{"compound": "SiF(a) → F(a) + Si(a) dissociation step on the Pt(111) facet", "method": "harmonic transition-state theory on optB88-vdW//rev-vdW-DF2", "remark": "the same calculation in rev-vdW-DF2 missed its lab check on barriers; the saddle has no imaginary mode on a rigid slab", "log10 of the forward rate constant in s⁻¹ at 200 °C": -12.4, "log10 of the forward rate constant in s⁻¹ at 300 °C": -7.8, "log10 of the forward rate constant in s⁻¹ at 400 °C": -4.6, "log10 kb (s⁻¹ per site, unit coverages) at 300 °C": 13.1}
{"compound": "dissociation of adsorbed Hf(NH2)F2 into adsorbed Hf(NH2)F and F on the Hf/N-terminated HfN(100) surface", "method": "harmonic transition-state theory on rev-vdW-DF2", "remark": "this method missed its lab check on barriers", "log10 of the forward rate constant in s⁻¹ at 200 °C": 2.8, "log10 of the forward rate constant in s⁻¹ at 300 °C": 4.5, "log10 of the forward rate constant in s⁻¹ at 400 °C": 5.6, "log10 kb (s⁻¹ per site, unit coverages) at 300 °C": 5.8}
{"compound": "decomposition of adsorbed Ir(acac)3 to adsorbed Ir(acac)2 and adsorbed acetylacetonate on the iridium (211) surface precovered with 4.4 aluminum atoms per square nanometer", "system": "1.82 nm² cell, acac: acetylacetonate", "method": "harmonic transition-state theory on RPBE//rev-vdW-DF2", "remark": "DFT didn't follow the whole path; may be too fast, as any rise to the separated fragments isn't counted; the reactant is unbound in this method, so this means little", "log10 of the forward rate constant in s⁻¹ at 200 °C": 13.0, "log10 of the forward rate constant in s⁻¹ at 300 °C": 13.1, "log10 of the forward rate constant in s⁻¹ at 400 °C": 13.1}
{"compound": "reaction AlH(CH3)2* → Al(CH3)2* + H* on Al-terminated γ-TiAl(110) precovered with 4.4 N(CH3)2 per nm²", "system": "surface cell area 1.37 nm²", "method": "harmonic transition-state theory on rev-vdW-DF2", "remark": "this method missed its lab check on clean surfaces' barriers; the layer rearranges into a higher form than its reference, and a lower one may exist; an adsorbed state may be short-lived", "log10 of the forward rate constant in s⁻¹ at 200 °C": 13.0, "log10 of the forward rate constant in s⁻¹ at 300 °C": 13.1, "log10 of the forward rate constant in s⁻¹ at 400 °C": 13.1}
{"compound": "the reaction Al(CH3CH(CH2)CH3)(CH2CHCH2)* → Al(CH2CHCH2)* + CH3CH(CH2)CH3* on Al-terminated Ni2Al3(10-11)", "method": "harmonic transition-state theory on r2SCAN+rVV10//rev-vdW-DF2", "remark": "the same calculation in rev-vdW-DF2 missed its lab check on barriers", "log10 of the forward rate constant in s⁻¹ at 200 °C": 3.4, "log10 of the forward rate constant in s⁻¹ at 300 °C": 5.0, "log10 of the forward rate constant in s⁻¹ at 400 °C": 6.1, "log10 kb (s⁻¹ per site, unit coverages) at 300 °C": 3.4}
{"compound": "the reaction CHC* → CH* + C* on Si/Ti-terminated Ti5Si3(0001)", "method": "harmonic transition-state theory on r2SCAN+rVV10//rev-vdW-DF2", "remark": "the same calculation in rev-vdW-DF2 missed its lab check on barriers; run without spin, with rev-vdW-DF2's change with spin added; the program warned about an electronic state", "log10 of the forward rate constant in s⁻¹ at 200 °C": -7.8, "log10 of the forward rate constant in s⁻¹ at 300 °C": -4.1, "log10 of the forward rate constant in s⁻¹ at 400 °C": -1.4}
{"compound": "reaction AlH(acac)* → Al(acac)* + H* on Al/Ru-terminated RuAl(110)", "system": "acac: acetylacetonate", "method": "harmonic transition-state theory on rev-vdW-DF2", "remark": "this method missed its lab check on barriers", "log10 of the forward rate constant in s⁻¹ at 200 °C": 11.2, "log10 of the forward rate constant in s⁻¹ at 300 °C": 11.6, "log10 of the forward rate constant in s⁻¹ at 400 °C": 11.9}
{"compound": "reaction Ni(CH3CH(CH3)NCHCHNC(CH3)CH3)(iPr-dad)* → Ni(iPr-dad)* + CH3CH(CH3)NCHCHNC(CH3)CH3* on Ni/Si-terminated NiSi(010) (axes b < a < c)", "system": "iPr-dad: 1,4-diisopropyl-1,4-diazabutadiene", "method": "harmonic transition-state theory on r2SCAN+rVV10//rev-vdW-DF2", "remark": "the same calculation in rev-vdW-DF2 missed its lab check on barriers", "log10 of the forward rate constant in s⁻¹ at 200 °C": 9.3, "log10 of the forward rate constant in s⁻¹ at 300 °C": 10.0, "log10 of the forward rate constant in s⁻¹ at 400 °C": 10.5}